Simulation summary

At the transition-state theory on optB88-vdW//r2SCAN+rVV10 (no better than guessing on published processes) level, the initial uptake of HfCl4 after the inhibitor 3-hexyne (100 Pa; a layer with a one-molecule gap in each cell wherever it stays) on bare TiN(100) versus amorphous SiO2 with 4.1 OH per nm² (precursor at 10 Pa) (remark: r2SCAN+rVV10 missed its lab check on sticking probabilities; first steps on ideal surfaces, not a film's selectivity; one patch of a glass that a learned potential made; the slab has a lower form; this approach missed its lab check on selectivity; uptake on TiN(100) may be too high) shows a log₁₀ of the uptake-rate ratio of TiN(100) to SiO2 at 150 °C of 0.0.
At the r2SCAN+rVV10 level, the etch step H(g) → H (on its neighbour Si), with the surface's Ge-Si parted (the first reaction of H• near the Ge-Si back bond of (*Si)2GeF2; once the site has reacted with 1 F2) on Si0.5Ge0.5(100)-(2×1), with one F on each dimer atom (at a site where one Si atom starts bonded to Si at 2.35, Ge at 2.39, Ge at 2.39, Ge at 2.40 Å, 1.22 nm² cell) (remark: one random arrangement of the alloy) shows a ZPE(product) − ZPE(separated reactants) of 0.18 eV.
At the r2SCAN+rVV10 level, the etch step (*N)2(*NH)Si(NH2) + HCl(g) → (*N)2(*NH)SiCl + NH3(g) (HCl replacing NH2) on amorphous Si3N4 with 4.3 NH2 and 4.3 NH per nm² (at the Si that starts bonded to N at 1.71, N at 1.71, N at 1.81 and N at 1.85 Å, whose 1.71 Å bond breaks, 1.16 nm² cell) (remark: its edge-sharing tetrahedra may be unusually reactive; one patch of a glass that a learned potential made; one site of one small amorphous model; the surface is metastable, as it has a lower form) shows a vacuum-referenced energy of the slab's highest occupied state after reaction and desorption of any volatile product of -4.83 eV, a vacuum-referenced energy of the slab's lowest unoccupied state after reaction and desorption of any volatile product of -1.06 eV and a post-reaction outward dipole of the simulation cell minus that of the pre-reaction surface (any gas-phase product excluded) of -0.21 e Å.
According to r2SCAN on r2SCAN+rVV10 geometries, a Ti atom (bonded to 4 N, and to Mo of the surface) of intact adsorbed Ti(NMe2)4 on clean Mo(110) (surface coverage 0.89 nm⁻²) has a ground-state Bader charge of Ti of 1.82 e, a final-state Bader charge of Ti, including the core-hole charge of 1.43 e and an adsorbate Bader electron gain in the core-hole state (overstates charge transfer) of 1.15.
According to r2SCAN, an O atom (bonded to 2 In, 1 Ga and 1 Zn at 1.82 to 2.62 Å) in amorphous In-Ga-Zn oxide (In:Ga:Zn = 3:1:2) (defect-free, quenched sample 6) (remark: such values missed their lab check; a learned potential made the glass) has a ¹⁷O NMR quadrupolar coupling parameter C_Q of 4.31 MHz and an asymmetry parameter of the nuclear quadrupole interaction of 0.70.
At the r2SCAN with HSE06 band edges level, P on O's site in tetragonal BaTiO3 (P4mm) (on the 1b site with 2 Ti neighbours at a mean 2.05 Å, in the growth that favours it most, with chemical potentials relative to the elements of -0.37 eV for P and -4.17 eV for O) (remark: the perfect host is probably unstable at 0 K; an unsure finite-size correction; not checked against measurements) shows a formation energy at the VBM for charge state +5 of -8.70 eV.
According to optB88-vdW//rev-vdW-DF2, star-C4 adsorbed on Al-terminated θ-CuAl2(001) (star-C4: three bare carbon atoms around a fourth) (remark: the same calculation in rev-vdW-DF2 missed its lab check; the surface itself rearranges) has a formation energy relative to CH4(g) and H2(g) of 8.16 eV.
At the PBE0-D3(BJ)/SMD//B3LYP-D4 with no outer waters level, the aqueous conversion of [Ga(C3H5NO2S)(H2O)3]⁺ (octahedral, singlet, ligand bound by 1 amine N, 1 carboxyl O and 1 thiol S) to [Ga(C3H6NO2S)(OH)(H2O)2]⁺ (trigonal bipyramidal, singlet, ligand bound by 1 carboxyl O and 1 thiol S, protonated at amine N) (balanced by liquid water; ligand, in any protonation state: L-cysteinate) (remark: not checked against measurements) shows a standard ΔG at 25 °C of 7.4 kJ/mol.
According to r2SCAN+rVV10, an unsupported (010) nanosheet comprising 6 cationic layers of orthorhombic Pca21-ZrO2 (biaxially strained by +1.5%, bare surfaces, polar axis [001]) (remark: not checked against measurements; it may have no barrier to the lower form; only metastable) has a ⟨M–O⟩ bond length of 2-coordinated surface O atoms of 1.98 Å, an average Bader charge of 2-fold coordinated surface O of -1.22 e, a ⟨M–O⟩ bond length of 4-coordinated surface O atoms of 2.25 Å and an average Bader charge of 4-fold coordinated surface O of -1.38 e.
At the CCSD(T)//ωB97X-D3(BJ) level, the reaction of IrH(CO)4 with N2H4 to form Ir(NH2NH)(CO)4 and H2 in the gas phase (remark: the same calculation in ωB97M-V missed its lab check on transition metals' reaction enthalpies; a species has a lower, rearranged form) shows a ΔH_rxn at 298 K of 96.3 kJ/mol.
At the transition-state theory on optB88-vdW//r2SCAN+rVV10 level, the reaction Si-H* + aniline → Si-NHPh* + H2 on SiO2(101) (α-cristobalite, 4.9 Si-H/nm²) (1.63 nm² surface unit cell, gas-phase pressure of 10 Pa) (remark: not checked against measurements) shows a base-10 logarithm of the product desorption rate constant in s⁻¹ at 250 °C of 11.8.
According to r2SCAN + T-matrix and Boltzmann transport, boron at an interstitial site in diamond-cubic germanium (Fd-3m) (charge state +1, free-carrier scattering neglected, defect concentration 1 × 10²⁰ cm⁻³) (remark: this method missed its lab check on dopants that give free carriers) has a relative lowering of the 300 K lattice thermal conductivity of 31 % and a 300 K thermal resistivity rise due to defects of 7.6 m K/kW.
According to r2SCAN-D4//ωB97X-D3(BJ), the gas-phase dissociative electron attachment e⁻ + CH2FCHF2 → CHF2CHF⁻ (as loosely held pieces) + H (parent molecule: 1,1,2-trifluoroethane) (remark: not checked against measurements) has a 0 K thermochemical threshold energy of 2.39 eV.
At the RPBE ΔSCF on r2SCAN+rVV10 geometries level, a Ga atom (bonded to 3 C, and to Si and Ti of the surface) of intact adsorbed GaEt3 on clean C54-TiSi2(001) slab (surface coverage 0.64 nm⁻²) (remark: its lab check passed, but had no case like this; the thin slab distorts; the surface is metastable, as it has a lower form; its calibration, in a metal, may not carry over; at best metastable, as a reacted form is lower) shows a Ga 2p3/2 binding energy (referenced to the Fermi level, calibrated to one measured line) of 1116.10 eV.
At the optB88-vdW//r2SCAN+rVV10 level, the reaction Mo(PhEt)2 → C16H19Mo* + H* (by C-H scission; Mo(PhEt)2 = bis(ethylbenzene)molybdenum) at a full inhibitor layer of ethanol (bound by EtOH → C2H5O* + ½ H2; 6.7 per nm²), less one molecule per cell, on clean W(110) (slab cell with a surface area of 1.48 nm²) (remark: not checked against measurements; the inhibitors move aside, over an unknown barrier; the reference layer relaxed to a lower form) shows a reaction energy to the adsorbed products, relative to the separated reactants of -0.10 eV.
According to optB86b-vdW on r2SCAN geometries, Cu in solid solution in tetragonal dimolybdenum nitride (I4_1/amd) (chemical potentials bounded by the elemental phases or spontaneous vacancy formation, competing compounds not considered) (remark: the same calculation in r2SCAN missed its lab check; the host's order may not be its lowest; the perfect host can distort, which makes this less sure; may not be converged with the cell's size; this route is in doubt) has an activation energy for Mo-vacancy-mediated diffusion at equilibrium under Mo-rich conditions, referenced to the most stable site of 3.16 eV and an equilibrium activation energy Q for diffusion via Mo vacancies in the N-rich limit, measured from its lowest-energy site of 2.91 eV.